formula; space group; case; method; remark; result
Fe4Cd3Ge; #123; on the lattice of Fe4Al3Ge; DFT (r2SCAN); doubtful: it relaxed to a cell whose proportions differ from the given one's by over 8%; "elastic constant C44 178.1 GPa; largest spin moment on one atom 2.679 μB"
Ti3VWN5; R3m; -; MACE-MPA-0 (machine-learned potential); -; "elastic constant C44 156.4 GPa; Poisson's ratio (Hill average) 0.324; longitudinal speed of sound in a polycrystal 7.077 km/s; transverse speed of sound in a polycrystal 3.611 km/s; elastic Debye temperature 569.3 K"
Ti2Ir3Ru3; #164; -; MACE-MPA-0 (machine-learned potential); -; "elastic constant C44 75.39 GPa; Poisson's ratio (Hill average) 0.335; longitudinal speed of sound in a polycrystal 5.298 km/s; transverse speed of sound in a polycrystal 2.641 km/s; elastic Debye temperature 363.4 K"
Be4ZnSe5; #119; -; GFN1-xTB (tight binding); -; "elastic constant C44 61.32 GPa; Poisson's ratio (Hill average) 0.225; longitudinal speed of sound in a polycrystal 5.715 km/s; transverse speed of sound in a polycrystal 3.405 km/s; elastic Debye temperature 425.2 K"
LaCuAl; #187; -; SevenNet-0 (machine-learned potential); -; "elastic constant C44 17.34 GPa; Poisson's ratio (Hill average) 0.394; longitudinal speed of sound in a polycrystal 3.537 km/s; transverse speed of sound in a polycrystal 1.478 km/s; elastic Debye temperature 176.3 K"
LaTiPt2Ge2; #164; -; SevenNet-l3i5 (machine-learned potential); -; "elastic constant C44 19.93 GPa; Poisson's ratio (Hill average) 0.400; longitudinal speed of sound in a polycrystal 3.817 km/s; transverse speed of sound in a polycrystal 1.560 km/s; elastic Debye temperature 195.4 K"
Ca4CdPb2; #166; -; DFT (r2SCAN); -; "elastic constant C44 23.62 GPa; Poisson's ratio (Hill average) 0.204; longitudinal speed of sound in a polycrystal 3.594 km/s; transverse speed of sound in a polycrystal 2.191 km/s; elastic Debye temperature 226.4 K"
Sc2TiInO6; #146; -; MACE-MPA-0 (machine-learned potential); -; "elastic constant C44 62.18 GPa; Poisson's ratio (Hill average) 0.324; longitudinal speed of sound in a polycrystal 7.028 km/s; transverse speed of sound in a polycrystal 3.584 km/s; elastic Debye temperature 523.1 K"